PtNi3Ca8 (Pm, monoclinic), -0.8% uniaxial strain along [001]; HSE06; density of states within about 0.4 eV of the Fermi energy 0.474 states/eV per atom
Ta4Hf4TeSe3 (I4mm, tetragonal); r²SCAN+D3(BJ); density of states within about 0.4 eV of the Fermi energy 0.545 states/eV per atom; Hill shear modulus 49.09 GPa; E_VRH 118.6 GPa; C11 259.4 GPa; C13 31.90 GPa; C33 53.97 GPa
MnO4 (P2/m), spins alternating (100) planes; LDA; density of states within about 0.4 eV of the Fermi energy 0.683 states/eV per atom; largest single-site spin moment (m_max) 0.849 μB
ZnPd2 (Pnma, orthorhombic); PBEsol (remark: doubtful: the average over energy may be far from the value at the Fermi level itself, and can even change the other way); density of states within about 0.4 eV of the Fermi energy 0.383 states/eV per atom
Zn2PSb3 (Cmc21); rSCAN; density of states within about 0.4 eV of the Fermi energy 0.166 states/eV per atom
ZrHfGaC (P3m1); HSE06; density of states within about 0.4 eV of the Fermi energy 0.259 states/eV per atom
Ni8In4Co (C2/m, monoclinic), on the lattice of CoPd4Ni8; PBEsol; density of states within about 0.4 eV of the Fermi energy 0.902 states/eV per atom; spin polarization P close to the Fermi level -23.87 %; largest single-site spin moment (m_max) 1.244 μB
ZnPd2Mg (P4/mmm, tetragonal), P4/mmm order with 33% unlike pairs; PBEsol (remark: doubtful: the k-mesh, or the interpolation on it, may be too coarse); density of states within about 0.4 eV of the Fermi energy 0.345 states/eV per atom
CdPb3S2SeTe (I4mm), on the lattice of MgPb3S2SeTe; revTPSS; density of states within about 0.4 eV of the Fermi energy 0.110 states/eV per atom
Mo4Cr3AlNb8 (Pm-3m, cubic); PBEsol; density of states within about 0.4 eV of the Fermi energy 0.911 states/eV per atom
Co2Sc2Ge3 (Cmcm, orthorhombic); HSE06; density of states within about 0.4 eV of the Fermi energy 0.341 states/eV per atom
MoW4TaN6 (P-6m2, hexagonal), -1.5% biaxial strain in the (11-20) plane; r²SCAN; density of states within about 0.4 eV of the Fermi energy 0.461 states/eV per atom; energy relative to the unstrained structure 12.00 meV atom⁻¹; avg. in-plane stress (+ = tension) -12.55 GPa
NbMoCo (Cm), at 5 GPa; r²SCAN+rVV10; density of states within about 0.4 eV of the Fermi energy 0.948 states/eV per atom
Pd2MoTi3 (P-3m1, trigonal), at 12 GPa; r²SCAN; density of states within about 0.4 eV of the Fermi energy 0.900 states/eV per atom
Al3AgNiPtZr3 (P-62c, hexagonal); r²SCAN; density of states within about 0.4 eV of the Fermi energy 0.521 states/eV per atom; total-energy difference E − E(ordered P-6) 7.491 meV atom⁻¹
ZnIrF6 (P-31c); LDA; density of states within about 0.4 eV of the Fermi energy 0.701 states/eV per atom; spin polarization P close to the Fermi level -38.37 %; largest single-site spin moment (m_max) 0.591 μB
Cr5B3 (I4/mcm, tetragonal), -1.5% biaxial strain in the (001) plane; HSE06; density of states within about 0.4 eV of the Fermi energy 0.517 states/eV per atom; energy relative to the unstrained structure 8.842 meV atom⁻¹; avg. in-plane stress (+ = tension) -10.87 GPa
Sb2CrO2S3 (I4/mmm), no spin; HSE06; density of states within about 0.4 eV of the Fermi energy 0.286 states/eV per atom
VO (R-3m, rhombohedral), started as C2/m; PBEsol; density of states within about 0.4 eV of the Fermi energy 0.671 states/eV per atom; E − E(R-3m) 0.71 meV atom⁻¹
Sn4Rh5CoZr4 (Pm, monoclinic); PBEsol (remark: doubtful: the average over energy may be far from the value at the Fermi level itself, and can even change the other way); density of states within about 0.4 eV of the Fermi energy 0.621 states/eV per atom
SnPtHf6 (R-3, rhombohedral); r²SCAN; density of states within about 0.4 eV of the Fermi energy 0.890 states/eV per atom
Y4RuNi3 (I4/mmm), I4/mmm order with 42% unlike pairs; r²SCAN; density of states within about 0.4 eV of the Fermi energy 0.601 states/eV per atom; total-energy difference E − E(ordered P4/mmm) 10.47 meV atom⁻¹
Cu3Pd8 (C2/m, monoclinic); r²SCAN; density of states within about 0.4 eV of the Fermi energy 1.184 states/eV per atom
Ga2ZnCuRh4 (P4/mmm, tetragonal), P4/mmm order with 67% unlike pairs; SOGGA; density of states within about 0.4 eV of the Fermi energy 0.718 states/eV per atom